Computed values

r2SCAN+D3(BJ)-ATM predicts that CsSrCO3F [P-6m2] (+1.5% biaxial strain in the (11-20) plane) has a volume per atom of 17.8 Å³ per atom.

MS2 predicts that SrNi2B2N [I4/mmm, #139] has a volume per atom of 11.2 Å³ per atom.